DFT results

PtPdS4 in P21/c, I substituting for S (next to 2 Pd and 1 S), 6.25% I; rVV10; total spin moment per cell 1 μB; largest local magnetic moment (spin contribution) 0.377 μB